## CuSi (Immm), at 2.5 GPa
r2SCAN results
remark: without LO-TO splitting
highest optical phonon frequency at Γ: 434 1/cm

## wurtzite beryllium oxide, under uniaxial strain of -0.75% in the [0001] direction
r2SCAN results
remark: without LO-TO splitting
highest optical phonon frequency at Γ: 893 1/cm
measured: unstrained BeO (bromellite, P63mc): highest zone-centre phonon 1097 cm⁻¹ (Raman)